Calculated properties

Task: estimate the PBEsol result for Ti2Pt2Ni2InAl (space group P-4m2) (under uniaxial strain of +1% in the [001] direction, other dimensions fixed).
Answer: D(E) averaged from about 0.2 eV below to about 0.2 eV above EF 0.813 states/eV per atom, ΔE vs. the undeformed cell 0.985 meV atom⁻¹ and uniaxial stress (+ tensile, − compressive) 2.095 GPa

Task: estimate the r2SCAN result for Ni7Ge (space group Fm-3m) (+3.6% biaxial strain in the (001) plane, other dimensions held) (remark: without LO-TO splitting).
Answer: highest Γ-point phonon frequency 267 cm-1

Q: What does r2SCAN give for Ti4Ir3RhSb4 (space group P-43m)?
A: The cell volume per atom is 19.2 Å³ per atom.

Q: What does HLE17 give for Ba3Ti2O7 (space group Fmm2) (uniaxial [010] strain of -2.25%)?
A: The calculated band gap is 2.55 eV.